Formula & System & Theory & Remark & Result \\
\hline
the reaction Cu(acac)2* → Cu(acac)* + acac* on Al/Cu-terminated θ-CuAl2(101) & acac: acetylacetonate & RPBE//rev-vdW-DF2 & it probably has a faster way to split; no saddle was found on the path; further bonds break past the saddle & energy of the proposed path's top above the adsorbed reactant 0.00 eV; energy of the proposed path's top relative to the gas-phase reactant -2.16 eV \\
reaction Ru(tmm)(CO)3* → Ru(CO)3* + tmm* on Ru(10-15) precovered with 8.9 NH per nm² & 1.69 nm² cell, tmm: trimethylenemethane & optB88-vdW//rev-vdW-DF2 & the same calculation in rev-vdW-DF2 missed its lab check on clean surfaces' barriers; no saddle, as the path falls straight to the products & energy of the proposed path's top above the adsorbed reactant 0.06 eV; energy of the proposed path's top relative to the gas-phase reactant -1.78 eV \\
HfSi(210) surface reaction SiH3I* → SiH3* + I* (Si-terminated slab, cell edges b < c < a) & - & r2SCAN+rVV10//rev-vdW-DF2 & the same calculation in rev-vdW-DF2 missed its lab check; it probably has a faster way to split; no saddle was found on the path & energy of the proposed path's top above the adsorbed reactant 0.00 eV; energy of the proposed path's top relative to the gas-phase reactant -2.05 eV \\
breakdown of adsorbed Al(CH3CH(CH2)CH3)2F into surface-bound Al(CH3CH(CH2)CH3)F and CH3CH(CH2)CH3 fragments on the aluminum-terminated (100) face of NiAl & - & RPBE//rev-vdW-DF2 & the barrier may be far too high, as the top wasn't joined to the reactant; no saddle, as the path falls straight to the products & energy of the proposed path's top above the adsorbed reactant 0.14 eV; energy of the proposed path's top relative to the gas-phase reactant -0.81 eV \\
reaction MoHCp(CO)3* → MoCp(CO)3* + H* on Mo(110) precovered with 9.1 NH per nm² & slab cell with a surface area of 1.75 nm² & optB88-vdW//rev-vdW-DF2 & the same calculation in rev-vdW-DF2 missed its lab check on clean surfaces' barriers; an adsorbed state may be short-lived; it may split as it lands; the layer has a lower arrangement that the search missed; no saddle was found on the path & energy of the proposed path's top above the adsorbed reactant 0.29 eV \\
reaction AlH3(N(CH3)3)* → AlH2(N(CH3)3)* + H* on Al-terminated Al3Ti(110) precovered with 10.0 Cl per nm² & slab cell with a surface area of 1.4 nm² & r2SCAN+rVV10//rev-vdW-DF2 & the same calculation in rev-vdW-DF2 missed its lab check on clean surfaces' barriers; the surface itself rearranges; an adsorbed state may be short-lived; it may split as it lands; the layer has a lower arrangement that the search missed; the layer rearranges into a higher form than its reference, and a lower one may exist; may include a further rebuilding of the surface; no saddle, and the path may rise further & energy of the proposed path's top above the adsorbed reactant 0.83 eV \\
fragmentation of adsorbed Al(CH3)3Cl into Al(CH3)2Cl and CH3 adspecies on Al-terminated Ni2Al3(10-11) & - & rev-vdW-DF2 & this method missed its lab check; no saddle, as the path falls straight to the products & energy of the proposed path's top above the adsorbed reactant 0.10 eV \\
*RhF6 → *RhF5 + *F on Rh(111) predosed with oxygen to 9.9 atoms nm⁻² & slab cell with a surface area of 1.01 nm² & r2SCAN+rVV10//rev-vdW-DF2 & the same calculation in rev-vdW-DF2 missed its lab check on clean surfaces' barriers; the energy of spin polarization is rev-vdW-DF2's; the layer rearranges into a higher form than its reference, and a lower one may exist; the barrier may be too high, as the path starts above the reactants' lowest state; the search may have missed a lower arrangement of the layer; no saddle was found on the path; the slab's lower magnetic state isn't used & energy of the proposed path's top above the adsorbed reactant 1.17 eV \\
H abstraction from adsorbed BH2OC(CH3)(CHC(CH3)(O)), giving BHOC(CH3)(CHC(CH3)(O))* + H*, on Ir(211) & - & RPBE//rev-vdW-DF2 & a bond is so stretched that an adsorbate may be little more than its pieces; a lower, chelated state may have been missed; the path may not begin at the reactant's pose; no saddle, as the path falls straight to the products & energy of the proposed path's top above the adsorbed reactant 0.18 eV \\
decomposition of adsorbed MoF6 to adsorbed MoF5 and adsorbed F on silicon-terminated tetragonal MoSi2(112) with 14.5 preadsorbed fluorine atoms per square nanometer & slab cell with a surface area of 1.24 nm² & rev-vdW-DF2 & this method missed its lab check on clean surfaces' barriers; the surface itself rearranges; the layer rearranges into a lower form than its reference; it may split as it lands; the layer has a lower arrangement that the search missed; counts from the reactant's rearranged layer; the top may be too high, as its layer is in a higher form than the reactant's; may include a further rebuilding of the surface; no saddle was found on the path & energy of the proposed path's top above the adsorbed reactant 0.21 eV \\
bond scission in adsorbed SiBr3I yielding SiBr3* + I* on the Si/Ti-terminated (131) plane of the C54 polymorph of TiSi2 (Miller indices for a < b < c) & - & rev-vdW-DF2 & this method missed its lab check; an adsorbate has partly split; it probably has a faster way to split; no saddle, as the path falls straight to the products; the top lies below the separated reactants or products & energy of the proposed path's top above the adsorbed reactant -0.08 eV \\
the reaction Si2H6* → SiH3SiH2* + H* on Co/Si-terminated CoSi(100) precovered with 3.4 CO per nm² & 1.17 nm² cell & RPBE//rev-vdW-DF2 & it may split as it lands; no saddle was found on the path & energy of the proposed path's top above the adsorbed reactant 0.03 eV \\
the reaction Pt(CH3)2(cod)* → Pt(CH3)2* + cod* on Pt(111) & cod: 1,5-cyclooctadiene & RPBE//rev-vdW-DF2 & it probably has a faster way to split; no saddle, and the path may rise further; the reactant is unbound in this method, so this means little & energy of the proposed path's top above the adsorbed reactant 0.02 eV \\
dissociation of adsorbed MoO2I into MoO2* and I* on Si-terminated Mo5Si3(110) & - & rev-vdW-DF2 & this method missed its lab check; an earlier saddle may be higher; no saddle, and the path may rise further & energy of the proposed path's top above the adsorbed reactant 0.30 eV \\
elementary step TaCl5* → TaCl4* + Cl* on Al3Ta(110) (Al termination) with C2H5 pre-adsorbed at 5.0 per nm² & slab cell with a surface area of 1.4 nm² & rev-vdW-DF2 & this method missed its lab check on clean surfaces' barriers; the layer rearranges into a higher form than its reference, and a lower one may exist; no saddle was found on the path & energy of the proposed path's top above the adsorbed reactant 0.89 eV; energy of the proposed path's top relative to the gas-phase reactant 0.47 eV \\
Al(CH3)ClI* dissociation to Al(CH3)Cl* + I* on the (110) face of Al-terminated D0₂₃ (ZrAl3-type) ZrAl3 & - & optB88-vdW//rev-vdW-DF2 & the same calculation in rev-vdW-DF2 missed its lab check; no saddle, as the path falls straight to the products; the top lies below the separated reactants or products & energy of the proposed path's top above the adsorbed reactant -0.07 eV; energy of the proposed path's top relative to the gas-phase reactant -2.06 eV \\
reaction Sc(Me-amd)Cp2* → Sc(cyclo[CCHCHCHCH])(Me-amd)(Cp)* + H* on Al/Sc-terminated Al3Sc(111) precovered with 10.3 Sc per nm² & 2.03 nm² cell, Me-amd: N,N'-dimethylacetamidinate & RPBE//rev-vdW-DF2 & the program warned about an electronic state; an adsorbate's ring lies on the surface, and has nearly left its metal; an adsorbed state may be short-lived; it may split as it lands; the barrier may be far too high, as the path may not begin at the reactant's lowest pose; the surface itself rearranges; the barrier may be far too high, as the top wasn't joined to the reactant; no saddle, as the path falls straight to the products & energy of the proposed path's top above the adsorbed reactant 1.21 eV \\
the reaction SiH3CH3* → CH3* + SiH3* on Si-terminated CoSi2(111) precovered with 9.9 Cl per nm² & 1.12 nm² cell & r2SCAN+rVV10//rev-vdW-DF2 & the same calculation in rev-vdW-DF2 missed its lab check on clean surfaces' barriers; the surface itself rearranges; the layer has a lower arrangement that the search missed; may include a further rebuilding of the surface; no saddle, and the path may rise further & energy of the proposed path's top above the adsorbed reactant 3.51 eV \\
splitting of RhF6* into RhF5* and F* on Si-terminated RhSi(011) in the MnP structure type, indexed with b < a < c, precovered by 12.6 Si per square nanometre & slab cell with a surface area of 1.58 nm² & r2SCAN+rVV10//rev-vdW-DF2 & the same calculation in rev-vdW-DF2 missed its lab check on clean surfaces' barriers; the surface itself rearranges; the layer rearranges into a higher form than its reference, and a lower one may exist; an adsorbed state may be short-lived; it may split as it lands; the search may have missed a lower arrangement of the layer; no saddle was found on the path; further bonds break past the saddle & energy of the proposed path's top above the adsorbed reactant 0.00 eV \\
Ru(C2H4)Cl(CO)3(ads) → RuCl(CO)3(ads) + C2H4(ads) on mixed-terminated (Al/Ru) RuAl(110) & - & rev-vdW-DF2 & this method missed its lab check; a ligand is bound by another atom than usual; no saddle was found on the path & energy of the proposed path's top above the adsorbed reactant 1.10 eV \\
*O3 → *O2 + *O over Ni(111) & - & optB88-vdW//rev-vdW-DF2 & the same calculation in rev-vdW-DF2 missed its lab check; a stray imaginary mode, so a lower structure may lie near; it probably has a faster way to split; no saddle, as the path falls straight to the products; further bonds break past the saddle & energy of the proposed path's top above the adsorbed reactant 0.00 eV \\
the reaction SiH3N(CH3)2* → N(CH3)2* + SiH3* on Ru/Si-terminated CsCl-type RuSi(110) precovered with 3.1 PF3 per nm² & 0.97 nm² cell & rev-vdW-DF2 & this method missed its lab check on clean surfaces' barriers; the surface itself rearranges; no saddle was found on the path & energy of the proposed path's top above the adsorbed reactant 0.99 eV; energy of the proposed path's top relative to the gas-phase reactant -0.56 eV; energy of the proposed path's top less that on the clean surface, both relative to the gas 0.44 eV \\
reaction NiCp(NO)* → Ni(NO)* + (Cp)* on Ni/Si-terminated NiSi(010) (axes b < a < c) & - & optB88-vdW//rev-vdW-DF2 & the same calculation in rev-vdW-DF2 missed its lab check; no saddle, and the path may rise further & energy of the proposed path's top above the adsorbed reactant 0.82 eV; energy of the proposed path's top relative to the gas-phase reactant -2.12 eV \\